{"compound": "CuNi", "space_group": "P4/mmm", "system": "(110)-oriented surface, 7.0 Å thick film", "method": "MEAM (force field)", "E_surf [J m⁻²]": 1.61}